Calculations on a substrate-free ZrO2 film 4 cation layers thick, cut parallel to the (110) plane of the non-polar Pbcn crystal (indexed on a 5.0 × 5.6 × 5.2 Å cell, bare) with one-shot HSE06 on r2SCAN+rVV10 orbitals and geometries (remark: not checked against measurements; the Pbcn crystal isn't quite a minimum; it may have no barrier to the lower form; only metastable; the k-mesh can miss a band edge) yield an ionisation energy (mean of both faces) of 6.95 eV, an electron affinity E_vac − E_C (avg. of both sides) of 1.54 eV and a calculated E_g (counting any surface states) of 5.41 eV.
Calculations on a free-standing (-111) film of 8 cation layers cut from monoclinic (P21/c) Hf0.5Zr0.5O2 (Hf and Zr in alternate planes, with 4 H2O taken up on each face per 44 Å² cell) with r2SCAN+rVV10 (remark: the same calculation in HSE06 missed its lab check; some molecules are loosely bound and turn easily; sensitive to the arrangement of H; the k-mesh can miss a band edge) yield an ionisation energy I from bulk E_v at the face with higher E_vac of 5.57 eV and an E_vac − E_VBM(bulk) on the side with the lower vacuum level of 5.53 eV.
Calculations on a substrate-free HfO2 film 6 cation layers thick, cut parallel to the (100) plane of the antipolar Pbca crystal (indexed on a 10.0 × 5.2 × 5.0 Å cell, at -1.5% biaxial strain, bare) with r2SCAN+rVV10 (remark: not checked against measurements; the k-mesh can miss a band edge) yield an IP (surface with the higher vacuum level) of 7.57 eV, an IP (surface with the lower vacuum level) of 7.23 eV, an E_vac − E_CBM at the surface with the higher vacuum level of 3.47 eV, an EA (lower-vacuum-level face) of 3.13 eV and a calculated E_g (counting any surface states) of 4.10 eV.